DFT results

[r²SCAN+rVV10] C14H8S2 in P21/c: principal EFG component V_zz at the S site = 18.5 ×10²¹ V/m², η of the EFG at S = 0.89, magnitude of C_Q(S) = 31.0 MHz, highest S NQR frequency = 17.5 MHz
[r²SCAN] RuRh3 intermetallic in P4/mmm: principal EFG component V_zz at the Ru site = -0.95 ×10²¹ V/m², η of the EFG at Ru = 0.00, magnitude of C_Q(Ru) = 10.6 MHz, highest Ru NQR frequency = 3.18 MHz
[r²SCAN] ScNi2Al intermetallic in P63/mmc: principal EFG component V_zz at the Sc site = 5.43 ×10²¹ V/m², η of the EFG at Sc = 0.00, magnitude of C_Q(Sc) = 28.9 MHz, highest Sc NQR frequency = 6.19 MHz, principal EFG component V_zz at the Ni site = -2.26 ×10²¹ V/m², η of the EFG at Ni = 0.00
[r²SCAN+rVV10] C13H12F3IN2 in P-1: principal EFG component V_zz at the I site = 124 ×10²¹ V/m², η of the EFG at I = 0.10, magnitude of C_Q(I) = 2069 MHz, highest I NQR frequency = 620 MHz
[r²SCAN+rVV10] RbAg2TaTe4 (rubidium silver tantalum telluride) in Ama2: principal EFG component V_zz at the Rb site = -1.63 ×10²¹ V/m², η of the EFG at Rb = 0.35, magnitude of C_Q(Rb) = 5.26 MHz, highest Rb NQR frequency = 2.68 MHz, principal EFG component V_zz at the Ta site = -4.13 ×10²¹ V/m², η of the EFG at Ta = 0.74
[r²SCAN] Cl1 O4 Ru1 Sr1 in P-1: principal EFG component V_zz at the Sr site = -2.20 ×10²¹ V/m², η of the EFG at Sr = 0.55, magnitude of C_Q(Sr) = 16.2 MHz, highest Sr NQR frequency = 2.64 MHz, principal EFG component V_zz at the Ru site = -12.0 ×10²¹ V/m², η of the EFG at Ru = 0.36
[r²SCAN+rVV10] CaMn2Bi2 intermetallic in P-3m1: principal EFG component V_zz at the Ca site = -0.119 ×10²¹ V/m², η of the EFG at Ca = 0.00, magnitude of C_Q(Ca) = 0.118 MHz, highest Ca NQR frequency = 0.025 MHz, principal EFG component V_zz at the Mn site = -1.21 ×10²¹ V/m², η of the EFG at Mn = 0.00
[r²SCAN] RuPt2Sn4 intermetallic in R-3m: principal EFG component V_zz at the Ru site = -9.05 ×10²¹ V/m², η of the EFG at Ru = 0.00, magnitude of C_Q(Ru) = 101 MHz, highest Ru NQR frequency = 30.2 MHz
[r²SCAN] Sc5Mg5Ag2 in C2/m: principal EFG component V_zz at the Ag site = 13.5 ×10²¹ V/m², η of the EFG at Ag = 0.01
[r²SCAN] CrNi2Rh3 intermetallic in Cmmm: principal EFG component V_zz at the Cr site = -1.84 ×10²¹ V/m², η of the EFG at Cr = 0.28, magnitude of C_Q(Cr) = 6.68 MHz, highest Cr NQR frequency = 3.38 MHz
[r²SCAN+U] NpSnBr6 in P-31c: principal EFG component V_zz at the Sn site = -0.099 ×10²¹ V/m², η of the EFG at Sn = 0.00, principal EFG component V_zz at the Br site = 18.4 ×10²¹ V/m², η of the EFG at Br = 0.47, magnitude of C_Q(Br) = 137 MHz, highest Br NQR frequency = 71.1 MHz
[r²SCAN] Sr2LaPt intermetallic in P4/nmm: principal EFG component V_zz at the La site = 4.87 ×10²¹ V/m², η of the EFG at La = 0.00, magnitude of C_Q(La) = 24.3 MHz, highest La NQR frequency = 5.20 MHz